Computed values

[r²SCAN+rVV10] clean w-ZnO(10-10), etch step *Zn + *OH + HBr(g) → *Zn-Br + H2O(g) (HBr turning OH into H2O; once the site has reacted with 1 HBr), periodic slab with a lateral area of 1.34 nm²: zero-point correction to the reaction energy (from the separated reactants to the separated products) = 0.04 eV
[r²SCAN+rVV10] bare monoclinic ZrO2(-111), ligand transfer O* + PCl3 → O-PCl2* + Cl*, which hands Cl to a top Zr atom (originally bonded to 6 O), 1.33 nm² cell (remark: other bonds change too): zero-point correction to the reaction energy (from the separated reactants to the product) = 0.06 eV
[r²SCAN+rVV10] hydroxylated anatase TiO2(001) with 4.7×10¹⁴ cm⁻² terminal OH groups, reaction O-H* + Ti(OEt)4 → O-Ti(OEt)3* + EtOH (first ligand exchange), 1.28 nm² slab cell (remark: other bonds change too; the path is probably at a poor site): zero-point correction to the reaction energy (from the separated reactants to the separated products) = 0.00 eV
[r²SCAN+rVV10] W(110) surface, no adsorbates or surface termination groups, reaction Pt(MeCp)Me3 → Pt(MeCp)Me2* + Me* (dissociative adsorption), 1.13 nm² slab cell: zero-point correction to the reaction energy (from the separated reactants to the product) = -0.07 eV
[r²SCAN+rVV10] bare bixbyite Sc2O3(111), ligand transfer O* + CCl4 → O-CCl3* + Cl*, which hands Cl to a top Sc atom (originally bonded to 5 O), 1.67 nm² cell (remark: the ligand ends on another atom): zero-point correction to the reaction energy (from the separated reactants to the product) = 0.04 eV
[r²SCAN+rVV10] bare (100) facet of MgO, ligand transfer O* + NbCl5 → O-NbCl4* + Cl*, which hands Cl to a top Mg atom (originally bonded to 5 O), lateral cell area of 1.41 nm² (remark: the ligand ends on another atom): zero-point correction to the reaction energy (from the separated reactants to the product) = 0.03 eV
[r²SCAN+rVV10] clean InAs(111)B(2×2) slab, reaction AsH3(g) → AsH2* + H* (dissociative adsorption) at two atoms of one trimer (bare As and bare As), 1.92 nm² slab cell (remark: other bonds change too): zero-point correction to the reaction energy (from the separated reactants to the product) = 0.04 eV
[r²SCAN+rVV10] bare (010) surface of β-Ga2O3, etch step SF4(g) → F (on 2 Ga) + SF3 (on 1 O) (SF4 breaking its S-F bond), periodic slab with a lateral area of 1.37 nm² (remark: the surface is metastable, as it has a lower form): zero-point correction to the reaction energy (from the separated reactants to the product) = 0.03 eV
[r²SCAN+rVV10] otherwise adsorbate-free Ge(001)-2×1 at +1.5% in-plane strain, reaction PH2* → PH* + H* (decomposition of an adsorbed fragment; the group's H moves to a surface Ge atom that is two bonds from its site, and its P atom bonds to a surface Ge atom that is two bonds from its site) at the two atoms of one dimer (Ge-PH2 and Ge-H), 2.64 nm² slab cell (remark: a state with two lone dangling bonds may have a lower, spin-polarized form): zero-point correction to the reaction energy = -0.02 eV
[r²SCAN+rVV10] amorphous Si2N2O with 1.7 NH2, 3.4 OH and 3.4 NH per nm², etch step (*O)SiF3 + H2O(g) → *OH + SiF3(OH)(g) (H2O breaking the last Si-O back bond; once the site has reacted with 2 HF; the site also has a dative bond to *NH2), at the Si that starts bonded to F at 1.64, F at 1.64, F at 1.67, N at 1.74 and O at 1.77 Å, whose 1.77 Å bond breaks, 1.18 nm² cell (remark: its edge-sharing tetrahedra may be unusually reactive; one patch of a glass that a learned potential made; one site of one small amorphous model; other bonds change too; the reference surface relaxed to a lower form; the surface is metastable, as it has a lower form): zero-point correction to the reaction energy (from the separated reactants to the separated products) = -0.01 eV
[r²SCAN+rVV10] hydroxyl-terminated α-Al2O3(0001), 15.3 bridging OH per nm², reaction O-H* + CoCp(CO)2 → O-Co(CO)2* + CpH (first ligand exchange), 1.37 nm² slab cell (remark: other bonds change too): zero-point correction to the reaction energy (from the separated reactants to the separated products) = -0.07 eV
[r²SCAN+rVV10] unpassivated GaN(10-10) surface, etch step SOCl2(g) → Cl (on 1 Ga) + SOCl (on 1 Ga and 1 N) (SOCl2 breaking its S-Cl bond), periodic slab with a lateral area of 0.99 nm² (remark: a lower product lies off this path): zero-point correction to the reaction energy (from the separated reactants to the product) = 0.04 eV